Crystal	Space group	Theory	Bulk modulus B$_{0}$ [GPa]
Mo$_{2}$WTa$_{2}$Si$_{3}$	Ibam, No. 72	DFT-r2SCAN	249
Pt$_{6}$La$_{2}$Ge	C2/m, No. 12	DFT-r2SCAN	158
ZnRhLa	Pnma, No. 62	DFT-r2SCAN	87
Cr$_{2}$Se$_{3}$S	P3m1, No. 156	r²SCAN+rVV10	39
GaNi$_{2}$Er$_{6}$	Immm, No. 71	DFT-r2SCAN	66
AgCu$_{3}$Sr$_{2}$P$_{4}$	P$\bar{4}$m2, No. 115	DFT-r2SCAN	90
SrCr(AsO4)2	C2/m	r²SCAN+U	70
ThCr2Si2-type TlCo2S2	I4/mmm	DFT-r2SCAN	54
La2PdInO6	P21/c	DFT-r2SCAN	155
In$_{6}$NiMgSr$_{2}$	P$\bar{3}$m1, No. 164	DFT-r2SCAN	45
K2Te2O5	P21/c	DFT-r2SCAN	32
Hg$_{2}$CdO$_{6}$Se	P$\bar{1}$, No. 2	DFT-r2SCAN	63